Computed values

Calculations on the Hf–Sr complex (Hf_La–Sr_La) in hexagonal La₂O₃ in P3̄m1 (charge +1, spin 1/2, about C1 symmetry, nucleus: La with 7 O at 2.33 to 2.75 Å, 2.66 Å from the atom with the most spin) with HSE06 (remark: a lower, rearranged state exists; the isotropic part lacks core polarization) yield a principal ¹³⁹La hyperfine value (smallest in size) of -10.3 MHz, a principal ¹³⁹La hyperfine value (middle in size) of -10.4 MHz and a principal ¹³⁹La hyperfine value (largest in size) of 42.2 MHz. With HSE06, we obtain for the La–Zr complex (La_Al–Zr_Al) in alpha-Al₂O₃ in R3̄c (charge +2, spin 1/2, about C1 symmetry, nucleus: La with 11 O at 2.13 to 3.07 Å, part of the defect, 4.13 Å from the atom with the most spin) (remark: the isotropic part lacks core polarization) a principal ¹³⁹La hyperfine value (smallest in size) of -3.14 MHz, a principal ¹³⁹La hyperfine value (middle in size) of -3.75 MHz and a principal ¹³⁹La hyperfine value (largest in size) of 140 MHz.